Simulation summary

HSE06 gives the point defect V_Ta× in rhombohedral Ta2Be17 in R-3m (38-atom supercell, Be-rich conditions) (remark: doubtful: it includes the strain energy of another functional's geometry) a formation energy of 1.84 eV.